PBE run on ordered Ga0.5Al0.5As (Cm) finished: mean distance from As to its 4 nearest neighbours = 2.491 Å
PBE run on In3AlSb2As2 (Pmm2) finished: mean distance from As to its 4 nearest neighbours = 2.671 Å
r2SCAN run on As3GaIn4Sb2 (Cm) finished: mean distance from As to its 4 nearest neighbours = 2.628 Å, mean distance from Sb to its 4 nearest neighbours = 2.782 Å
PBE run on Al4AsPSb2 (Cm) finished: mean distance from As to its 4 nearest neighbours = 2.502 Å, mean distance from P to its 4 nearest neighbours = 2.435 Å
PBEsol run on Al2As5Ga2In4Sb3 (Amm2) finished: mean distance from As to its 4 nearest neighbours = 2.574 Å
r2SCAN run on Al3As5In3P (Cm) finished: mean distance from As to its 4 nearest neighbours = 2.552 Å, mean distance from P to its 4 nearest neighbours = 2.462 Å
PBEsol run on BaMoAs2O8 (C2/m) finished: mean distance from As to its 4 nearest neighbours = 1.720 Å
PBEsol run on AsBr3P2Zn6 (P2) finished: mean distance from As to its 4 nearest neighbours = 2.477 Å, mean distance from P to its 4 nearest neighbours = 2.299 Å
PBE run on As3Cd2PSn2 (C2) finished: mean distance from As to its 4 nearest neighbours = 2.671 Å, mean distance from P to its 4 nearest neighbours = 2.582 Å
LDA run on In4AlP3SbAs (Pm) finished: mean distance from As to its 4 nearest neighbours = 2.566 Å, mean distance from Sb to its 4 nearest neighbours = 2.703 Å
PBEsol run on Ga3AlAs4 (Pm) finished: mean distance from As to its 4 nearest neighbours = 2.455 Å
r2SCAN run on AsGe2P3Zn2 (C2) finished: mean distance from As to its 4 nearest neighbours = 2.432 Å, mean distance from P to its 4 nearest neighbours = 2.351 Å
PBE run on BeGeAsP (Pm) finished: mean distance from As to its 4 nearest neighbours = 2.365 Å, mean distance from P to its 4 nearest neighbours = 2.297 Å
r2SCAN run on Cu6SbAsSe8 (Amm2) finished: mean distance from As to its 4 nearest neighbours = 2.481 Å
PBEsol run on AlAs3In4PSb (P1) finished: mean distance from As to its 4 nearest neighbours = 2.599 Å